Simulation summary

With r2SCAN, we obtain for a Ge atom occupying a Si lattice site (site 1 of 4) in TiNi₃Si₈ (R3̄m) (12.5% Ge-doped) a density of states within about 0.4 eV of the Fermi energy of 0.374 states/eV per atom.
Calculations on InGa₃N₂As₂ (Cmm2) with HSEsol yield a density of states within about 0.4 eV of the Fermi energy of 0.082 states/eV per atom.
With PBEsol, we obtain for Sc₄ZrNi₂Bi (Fmmm) a density of states within about 0.4 eV of the Fermi energy of 1.111 states/eV per atom.
With r²SCAN+D3(BJ)-ATM, we obtain for a neutral vacant Se site in Pd₇AgSe₂ (I4/mmm) (30-atom host supercell) (remark: doubtful: the average over energy may be far from the value at the Fermi level itself, and can even change the other way) a density of states within about 0.4 eV of the Fermi energy of 0.601 states/eV per atom.
Calculations on an Al atom occupying a Ga lattice site in TiNbGaC (P6₃mc) (12.5% Al-doped) with PBEsol yield a density of states within about 0.4 eV of the Fermi energy of 0.337 states/eV per atom.
Calculations on Pt₅SSe₈Te (P3m1) with rVV10 yield a density of states within about 0.4 eV of the Fermi energy of 0.319 states/eV per atom.
With PBEsol, we obtain for a neutral vacant Ca site (3-fold site) in Ca₂S (R3̄m) (24-atom host supercell) a density of states within about 0.4 eV of the Fermi energy of 0.472 states/eV per atom.
Calculations on Ba2Rh3IrSn4 (P-4m2) with r²SCAN+rVV10+SOC yield a density of states within about 0.4 eV of the Fermi energy of 0.590 states/eV per atom.
With HSEsol, we obtain for a neutral vacant Rh site in Mg₂RhSi (P6₃/mmc) (32-atom host supercell) a density of states within about 0.4 eV of the Fermi energy of 0.180 states/eV per atom.
With GAM, we obtain for MgHfCd₂ (P4/mmm) a density of states within about 0.4 eV of the Fermi energy of 0.489 states/eV per atom.
Calculations on Al substituting for B in BaAg2BSe4 (I-42m) (1 in 4) with rev-vdW-DF2 yield a density of states within about 0.4 eV of the Fermi energy of 0.349 states/eV per atom.
With PBEsol, we obtain for Sr₅AgO₆ (C2/m) a density of states within about 0.4 eV of the Fermi energy of 0.358 states/eV per atom.
With vdW-DF2, we obtain for Ti3Ir2Pd (P4/mmm) a density of states within about 0.4 eV of the Fermi energy of 1.136 states/eV per atom.
Calculations on Ba₂Pt₄InSn (P3̄m1) with r²SCAN+SOC yield a density of states within about 0.4 eV of the Fermi energy of 0.439 states/eV per atom.
Calculations on InSn (P6̄m2) with HISS (remark: doubtful) yield a density of states within about 0.4 eV of the Fermi energy of 0.415 states/eV per atom.
With PBEsol, we obtain for AgCrSnSe4 (Imma) a density of states within about 0.4 eV of the Fermi energy of 0.308 states/eV per atom, a spin polarization near the Fermi level of 21.42 % and a maximum site-projected spin moment of 2.641 μ_B.
With PBEsol, we obtain for a Cd atom occupying a Zn lattice site in Mg₃AuZn₂ (P4/mmm) (substitution level 1/8) a density of states within about 0.4 eV of the Fermi energy of 0.294 states/eV per atom.
Calculations on a Zr atom occupying a Hf lattice site (site 3 of 3) in Hf₅In (P4/mmm) (substitution level 1/20) with r2SCAN yield a density of states within about 0.4 eV of the Fermi energy of 0.997 states/eV per atom.
Calculations on SnSi₇C₂ (Cm) with GFN1-xTB (tight binding) yield a density of states within about 0.4 eV of the Fermi energy of 0.101 states/eV per atom.
With LDA, we obtain for Ca₅Ir₃O₁₂ (P6̄2m) a density of states within about 0.4 eV of the Fermi energy of 0.538 states/eV per atom.
With r²SCAN+SOC, we obtain for a neutral Sr vacancy (12-fold site) in Sr3La3Si4 (C2) (30-atom cell) a density of states within about 0.4 eV of the Fermi energy of 0.677 states/eV per atom.
Calculations on Sc₃Ni₄Ge₂Si₂ (Immm) with optB88-vdW yield a density of states within about 0.4 eV of the Fermi energy of 0.542 states/eV per atom.
Calculations on neutral antisite Hf on the Ga sublattice in Hf₃Co₃Ga (Cmcm) (42-atom host supercell) with HSE06 yield a density of states within about 0.4 eV of the Fermi energy of 0.527 states/eV per atom.
With r2SCAN, we obtain for Ba₂Pd₆AlAs (R3̄m) a density of states within about 0.4 eV of the Fermi energy of 0.355 states/eV per atom.